DFT results

Calculations on Y replacing Ge complexed with Si replacing Ge (Y_Ge–Si_Ge) in quartz-type germania (charge 0, spin 1/2, about C1 symmetry, nucleus: Ge with 4 O at 1.73 to 1.80 Å, 1.8 Å from the atom with the most spin) with PBEsol on HSE06 geometries (remark: a lower, rearranged state exists; the isotropic part lacks core polarization) yield an isotropic hyperfine coupling A_iso of the ⁷³Ge nucleus of 18.4 MHz and a ⁷³Ge axial hyperfine parameter b (defined by A∥ = a + 2b) of 0.30 MHz.
With r2SCAN on HSE06 geometries, we obtain for a substitutional Y dopant (Y_Ge) in diamond-cubic germanium [Fd-3m] (at the measured lattice, charge 0, spin 1/2, about C3v symmetry, nucleus: Ge with 4 Ge at 2.45 to 2.48 Å, 4.35 Å from the atom with the most spin, mean of 3 alike) (remark: this charge is never the stable one; probably depends on the cell's size; sensitive to the k-mesh; the isotropic part lacks core polarization) an isotropic hyperfine coupling A_iso of the ⁷³Ge nucleus of -6.59 MHz and a ⁷³Ge axial hyperfine parameter b (defined by A∥ = a + 2b) of -1.57 MHz.